DFT results

- B2 YRh (space group Pm-3m): G0W0 from r2SCAN excited-electron lifetime at 2 eV from one-shot GW 8.73 fs, electron inelastic mean free path λ at 2 eV in the G0W0 approximation 4.1 nm, electron inelastic mean free path λ at 5 eV in the G0W0 approximation 1.3 nm, quasihole lifetime at 2 eV from one-shot GW 9.9 fs, hole IMFP at 2 eV (G0W0) 2.8 nm
- Pd-Au-Al compound Pd4Au3Al (space group I4/mmm): G0W0 from r2SCAN excited-electron lifetime at 2 eV from one-shot GW 12.5 fs, electron inelastic mean free path λ at 2 eV in the G0W0 approximation 13.2 nm, electron inelastic mean free path λ at 5 eV in the G0W0 approximation 2.8 nm, quasihole lifetime at 2 eV from one-shot GW 5.7 fs, hole IMFP at 2 eV (G0W0) 1.13 nm
- Ti-Cd compound TiCd (space group P4/nmm): G0W0 from r2SCAN excited-electron lifetime at 2 eV from one-shot GW 5.0 fs, electron inelastic mean free path λ at 2 eV in the G0W0 approximation 1.2 nm, electron inelastic mean free path λ at 5 eV in the G0W0 approximation 0.8 nm, quasihole lifetime at 2 eV from one-shot GW 3.5 fs, hole IMFP at 2 eV (G0W0) 1.5 nm
- Pt-In compound Pt2In3 (space group P-3m1): G0W0 from r2SCAN excited-electron lifetime at 2 eV from one-shot GW 16.9 fs, electron inelastic mean free path λ at 2 eV in the G0W0 approximation 13.6 nm, electron inelastic mean free path λ at 5 eV in the G0W0 approximation 3.5 nm, quasihole lifetime at 2 eV from one-shot GW 15.5 fs, hole IMFP at 2 eV (G0W0) 8.6 nm
- potassium bismuth antimonide K5Bi2Sb2 (space group C2/m): G0W0 from r2SCAN excited-electron lifetime at 2 eV from one-shot GW 3.14 fs, electron inelastic mean free path λ at 2 eV in the G0W0 approximation 0.9 nm, electron inelastic mean free path λ at 5 eV in the G0W0 approximation 0.6 nm, quasihole lifetime at 2 eV from one-shot GW 1.2 fs, hole IMFP at 2 eV (G0W0) 0.3 nm
- CuIn2Se4 (space group I-4): G0W0 from r2SCAN excited-electron lifetime at 2 eV from one-shot GW 12.1 fs, electron inelastic mean free path λ at 2 eV in the G0W0 approximation 5.0 nm, electron inelastic mean free path λ at 5 eV in the G0W0 approximation 1.1 nm, quasihole lifetime at 2 eV from one-shot GW 1.0 fs, hole IMFP at 2 eV (G0W0) 0.167 nm
- Ta4CN (space group C2/m): G0W0 from r2SCAN excited-electron lifetime at 2 eV from one-shot GW 10.7 fs, electron inelastic mean free path λ at 2 eV in the G0W0 approximation 5.8 nm, electron inelastic mean free path λ at 5 eV in the G0W0 approximation 0.8 nm, quasihole lifetime at 2 eV from one-shot GW 13.6 fs, hole IMFP at 2 eV (G0W0) 4.3 nm
- hafnium tantalum carbide Hf3TaC4 (space group R-3m): G0W0 from r2SCAN excited-electron lifetime at 2 eV from one-shot GW 11.6 fs, electron inelastic mean free path λ at 2 eV in the G0W0 approximation 8.0 nm, electron inelastic mean free path λ at 5 eV in the G0W0 approximation 2.1 nm, quasihole lifetime at 2 eV from one-shot GW 17.1 fs, hole IMFP at 2 eV (G0W0) 9.8 nm
- Sr-Pd-In compound Sr2Pd3In (space group R-3m): G0W0 from r2SCAN excited-electron lifetime at 2 eV from one-shot GW 7.1 fs, electron inelastic mean free path λ at 2 eV in the G0W0 approximation 2.5 nm, electron inelastic mean free path λ at 5 eV in the G0W0 approximation 0.9 nm, quasihole lifetime at 2 eV from one-shot GW 15.1 fs, hole IMFP at 2 eV (G0W0) 2.9 nm
- Mo3B (space group Cmcm): G0W0 from r2SCAN excited-electron lifetime at 2 eV from one-shot GW 8.3 fs, electron inelastic mean free path λ at 2 eV in the G0W0 approximation 2.7 nm, electron inelastic mean free path λ at 5 eV in the G0W0 approximation 0.9 nm, quasihole lifetime at 2 eV from one-shot GW 7.9 fs, hole IMFP at 2 eV (G0W0) 2.1 nm
- lanthanum nickel nitride La2NiN (space group Cmcm): G0W0 from r2SCAN excited-electron lifetime at 2 eV from one-shot GW 6.2 fs, electron inelastic mean free path λ at 2 eV in the G0W0 approximation 1.2 nm, electron inelastic mean free path λ at 5 eV in the G0W0 approximation 0.5 nm, quasihole lifetime at 2 eV from one-shot GW 6.8 fs, hole IMFP at 2 eV (G0W0) 1.05 nm
- Sc2AsSe (space group P63/mmc): G0W0 from r2SCAN excited-electron lifetime at 2 eV from one-shot GW 2.8 fs, electron inelastic mean free path λ at 2 eV in the G0W0 approximation 0.7 nm, electron inelastic mean free path λ at 5 eV in the G0W0 approximation 0.6 nm, quasihole lifetime at 2 eV from one-shot GW 12.1 fs, hole IMFP at 2 eV (G0W0) 4.6 nm